First-principles data

Calculations on a substitutional vanadium impurity at the B site in Al7BN8 (space group Cm) (ordered compound, μ_i set to the pure elements) with rev-vdW-DF2 with HSE06 band edges (remark: not checked against measurements) yield a defect formation energy at mid-gap of -0.06 eV and a most stable charge state with the Fermi level at midgap of 0.00 e.

With HSE, we obtain for a substitutional H impurity at the P site (HP) in ordered Ga0.25Al0.75P (space group P-43m) (ordered compound, μ_i set to the pure elements) (remark: not checked against measurements) a defect formation energy at mid-gap of 3.74 eV, a most stable charge state with the Fermi level at midgap of 0.00 e, a formation energy at the VBM for charge state +2 of 1.67 eV, a formation energy at the VBM for charge state 0 of 3.74 eV, a formation energy at the VBM for charge state -1 of 5.90 eV and a formation energy at the VBM for charge state -2 of 8.10 eV.

With r2SCAN with HSE06 band edges, we obtain for the Ni interstitial (Ni(i)) in cubic Y2O3 (space group Ia-3) (using elemental reference phases for the atomic chemical potentials) (remark: a lower state may be missing; not checked against measurements) a defect formation energy at mid-gap of 2.50 eV and a most stable charge state with the Fermi level at midgap of 1 e.

With HSE, we obtain for a substitutional Mo impurity at the Al site (MoAl) in ordered Ga0.875Al0.125As (space group F-43m) (ordered compound, μ_i set to the pure elements) (remark: a hybrid suits this metal reservoir poorly; not checked against measurements) a defect formation energy at mid-gap of 3.04 eV, a most stable charge state with the Fermi level at midgap of 1 e, a formation energy at the VBM for charge state +1 of 2.30 eV, a formation energy at the VBM for charge state 0 of 3.25 eV and a formation energy at the VBM for charge state -1 of 4.43 eV.

With HSE, we obtain for a substitutional Au impurity at the Mg site (AuMg) in MgAl2O4 spinel (space group Fd-3m) (using elemental reference phases for the atomic chemical potentials) (remark: not checked against measurements) a defect formation energy at mid-gap of 8.32 eV, a most stable charge state with the Fermi level at midgap of -1 e, a formation energy at the VBM for charge state +2 of 5.85 eV, a formation energy at the VBM for charge state +1 of 6.90 eV, a formation energy at the VBM for charge state 0 of 8.68 eV and a formation energy at the VBM for charge state -1 of 11.92 eV.

With rev-vdW-DF2 with HSE06 band edges, we obtain for Au on Bi's site in rhombohedral Bi2Te3 (space group R-3m) (with the pure elements as reservoirs) (remark: not checked against measurements) a defect formation energy at mid-gap of 1.22 eV and a most stable charge state with the Fermi level at midgap of -2 e.

Calculations on a substitutional Mn impurity at the Hf site (MnHf) in 1T-HfS2 (space group P-3m1) (using elemental reference phases for the atomic chemical potentials) with r2SCAN+rVV10 with HSE06 band edges (remark: not checked against measurements) yield a defect formation energy at mid-gap of 3.46 eV and a most stable charge state with the Fermi level at midgap of 0.00 e.

Calculations on a substitutional Ag impurity at the Y site (AgY) in YAl3N4 (space group Cm) (ordered compound, μ_i set to the pure elements) with rev-vdW-DF2 with HSE06 band edges (remark: not checked against measurements) yield a defect formation energy at mid-gap of 5.62 eV and a most stable charge state with the Fermi level at midgap of -1 e.

With HSE, we obtain for Mg on Ba's site in rhombohedral BaTiO3 (space group R3m) (with the pure elements as reservoirs) (remark: not checked against measurements) a defect formation energy at mid-gap of 2.50 eV, a most stable charge state with the Fermi level at midgap of 0.00 e, a formation energy at the VBM for charge state +2 of 0.49 eV and a formation energy at the VBM for charge state 0 of 2.50 eV.

With r2SCAN+rVV10 with HSE06 band edges, we obtain for a substitutional Ge impurity at the Pb site (GePb) in galena (PbS) (using elemental reference phases for the atomic chemical potentials) (remark: not checked against measurements) a defect formation energy at mid-gap of 1.16 eV and a most stable charge state with the Fermi level at midgap of 0.00 e.

Calculations on Ag on Bi's site in Aurivillius-phase SrBi2Ta2O9 (space group Cmc21) (with the pure elements as reservoirs) with HSE (remark: not checked against measurements) yield a defect formation energy at mid-gap of 3.32 eV, a most stable charge state with the Fermi level at midgap of -2 e, a formation energy at the VBM for charge state +3 of 1.35 eV, a formation energy at the VBM for charge state +2 of 2.28 eV, a formation energy at the VBM for charge state 0 of 4.25 eV and a formation energy at the VBM for charge state -2 of 7.08 eV.

With rev-vdW-DF2 with HSE06 band edges, we obtain for a substitutional B impurity at the Al site (BAl) in ordered In0.5Al0.5P (space group P-4m2) (using elemental reference phases for the atomic chemical potentials) (remark: not checked against measurements) a defect formation energy at mid-gap of 1.95 eV and a most stable charge state with the Fermi level at midgap of 0.00 e.